Simulation summary

Task: estimate the TPSS result for Sn2LaKO6 (Imm2, No. 44) (remark: doubtful: it includes the strain energy of another functional's geometry).
Answer: heat of formation -2.16 eV/atom

Q: What does HSE06 give for ZnAgAu2 (P4/mmm, No. 123)?
A: The calculated band-gap energy is 0.00 eV.

Task: estimate the r2SCAN+D3(BJ) result for In2TeS4 (C2/m, No. 12).
Answer: cell volume per atom 26.0 Å³/atom

Task: estimate the PBEsol result for NbMg4O5 (I4/m, No. 87).
Answer: elastic stiffness coefficient c33 359.8 GPa, elastic stiffness coefficient c44 87.57 GPa, VRH Poisson's ratio 0.269, polycrystalline longitudinal elastic wave velocity v_l 7.856 km s⁻¹, aggregate shear-wave velocity V_S 4.417 km s⁻¹ and Debye temperature from elastic wave velocities 683.0 K

Task: estimate the PET-OMat-S (machine-learned potential) result for IrRu (I41/amd).
Answer: cell volume per atom 14.1 Å³/atom

Q: What does HSE06 give for Zr4N (Cmmm, No. 65)?
A: The cell volume per atom is 19.5 Å³/atom.

Task: estimate the PET-OMat-S+D3(BJ) (machine-learned potential) result for ordered Cd0.75Zn0.25S (P-43m, No. 215).
Answer: heat of formation -0.72 eV/atom

Q: What does PBEsol give for CuCaP (P6_3/mmc, No. 194)?
A: The lowest zone-center optical phonon frequency (negative if imaginary) is 102.5 cm⁻¹.

Q: What does MS1 give for ZrHfMg2N4 (P2/m, No. 10) (+2.4% biaxial strain parallel to (010))?
A: The calculated band-gap energy is 1.34 eV.

Q: What does HSE06 give for Al3InP3As (P3m1, No. 156)?
A: The cell volume per atom is 22.3 Å³/atom.

Q: What does r²SCAN give for Mg3Cd3Se2Te4 (P3m1) (+1% biaxial strain in the (0001) plane, other dimensions held) (remark: without LO-TO splitting)?
A: The highest Γ-point phonon frequency is 296 cm⁻¹.

Q: What does r²SCAN give for InCaO6I (P312, No. 149)?
A: The CBM effective mass is 0.48 m_0.